Q: What does r²SCAN give for a nanosheet of S2 Se4 Sn2 Zr1 (remark: doubtful)?
A: The CBM depth below vacuum is 5.62 eV.

Q: What does r²SCAN give for Co replacing Ru (Co_Ru) in B2 Ni1 Ru2 in P4/mbm (1 in 16)?
A: The ΔE_sub is 0.44 eV.